Formula & Symmetry & Case & Method & Remark & Defect formation energy [eV] \\
\hline
ordered Sn0.5Ge0.5O & P4/nmm & neutral V_Ge center, 32-atom cell, from the pure elements & r2SCAN & doubtful: it includes the strain energy of another functional's geometry & 0.7 \\
KO3Cl phase II & R3m & neutral Cl vacancy, 45-atom cell, from the pure elements & PBEsol & - & 1.6 \\
Ir1 O4 Ru1 & P-421m & neutral V_Ir center, 24-atom cell, from the pure elements & MACE-MPA-0 (machine-learned potential) & - & 2.5 \\
Hf2Si2PI & P4mm & neutral I vacancy, 24-atom cell, from the pure elements & SevenNet-0 (machine-learned potential) & - & 2.6 \\
L-SbOF & - & neutral V_Sb center, 24-atom cell, from the pure elements & PBE+D3(BJ) & - & 5.5 \\
Fe4Si3Ge & R3 & neutral Si-on-Fe antisite (next to 6 Fe, 1 Ge and 6 Si), 32-atom cell, from the pure elements & LDA & doubtful: it includes the strain energy of another functional's geometry & 1.8 \\
Pt2CuAl6 & P-3m1 & neutral Cu vacancy, 36-atom cell, from the pure elements & AM05 & doubtful: it includes the strain energy of another functional's geometry & 1.6 \\
Al2 Ga1 Sb3 & P3m1 & neutral V_Sb center (next to 4 Al), 24-atom cell, from the pure elements & PBEsol & - & 3.2 \\
AuAg9In2 & P4/mmm & neutral In-on-Ag antisite (site 2 of 4), 24-atom cell, from the pure elements & vdW-DF & - & 0.4 \\
ordered Rb0.5Na0.5HO & Pm & neutral V_O center (6-fold site), 36-atom cell, from the pure elements & MACE-MPA-0 (machine-learned potential) & - & 3.9 \\
Nb1 S2 Se2 W1 & P3m1 & neutral S_W center, 24-atom cell, from the pure elements & MACE-MPA-0 (machine-learned potential) & doubtful: it includes the strain energy of another functional's geometry & 4.7 \\